formula & space group & method & result \\
\hline
Rb$_3$KCe$_2$Se$_6$ & C2/m, monoclinic & r2SCAN+rVV10 & electron mass (along b) 16 m_e \\
Na$_4$Sc$_3$RuO$_8$ & R-3m, rhombohedral & r2SCAN & mean electron mass 11.00 electron masses \\
As₂TeSeI₂ & Pm, #6 & r2SCAN+rVV10 shifted to the HSE06 gap & refractive index at long wavelengths 3.61; electronic permittivity 13.1; refractive index at 589 nm 5.15; birefringence at long wavelengths 0.623; birefringence at 589 nm 2.463; onset of direct absorption at 1 per μm 1.60 eV \\
FeNi$_4$Pt$_4$ & I4/mmm, tetragonal & r2SCAN & states at the Fermi level 0.56 per eV per atom \\
C4H6MnN6O3 & P21/c & r2SCAN+rVV10 & distance to the next valence band of its spin 0.00 eV \\
TbCu₂Ge₂ & I4/mmm, #139 & r2SCAN & permittivity at 633 nm (ε1) -1.4; permittivity at 633 nm (ε2) 16 \\
Nb$_{15}$MoO$_{40}$F & C2, monoclinic & r2SCAN & energy of formation -2.84 eV per atom \\
Eu$_3$ThAl$_8$ & R3m, rhombohedral & r2SCAN & sizes of spin moments (with spin-orbit coupling, Eu) 6.81 μB; net spin moment (with spin-orbit coupling) 7.32 μB per formula unit \\
CaPbCu$_2$F$_8$ & I-4, tetragonal & r2SCAN+U & theoretical least direct gap 2.51 eV; theoretical band gap with spin-orbit coupling 2.46 eV \\
YScNiRh & F-43m, cubic & r2SCAN & colour CIELAB (L*) 69; colour CIELAB (a*) 8; colour CIELAB (b*) 4; colour CIELAB (C*) 9 \\
Ir$_2$InGa$_2$ & I4/mmm, tetragonal & r2SCAN & field gradient Vzz (In) 10.4 ×10²¹ V/m²; field gradient's asymmetry (In) 0.00; quadrupole coupling size (In) 194 MHz; highest NQR line (In) 32.3 MHz; field gradient Vzz (Ga) -2.77 ×10²¹ V/m²; field gradient's asymmetry (Ga) 0.00 \\
AgAlTeS & Cc, monoclinic & r2SCAN+rVV10 shifted to the HSE06 gap & theoretical onset above band gap 0.25 eV; onset of direct absorption at 10 per μm 3.48 eV; direct absorption at 589 nm 0.00 per μm; efficiency of an ideal solar cell 0.5 μm thick by direct absorption 9.6 % \\
La$_3$FeBi & R3m, rhombohedral & r2SCAN+rVV10 & permittivity at 633 nm (ε1) 7.6; permittivity at 633 nm (ε2) 18 \\
CuRuO(AsO$_4$) & P-1, triclinic & r2SCAN shifted to the HSE06 gap & refractive index at long wavelengths 2.92; electronic permittivity 8.51; refractive index at 589 nm 2.78; birefringence at long wavelengths 1.038; birefringence at 589 nm 2.415; onset of direct absorption at 1 per μm 1.54 eV \\
In2GaAlS4 & I-4 & r2SCAN+rVV10 shifted to the HSE06 gap & theoretical onset above band gap 0.40 eV; onset of direct absorption at 10 per μm 2.62 eV; direct absorption at 589 nm 0.00 per μm; efficiency of an ideal solar cell 0.5 μm thick by direct absorption 11.6 % \\
Sr2Ni4GeSb3 & P-4m2 & r2SCAN & nearest neighbours (Ni–Ge) 2.51 Å; nearest neighbours (Ni–Sb) 2.51 Å; nearest neighbours (Sr–Sb) 3.35 Å \\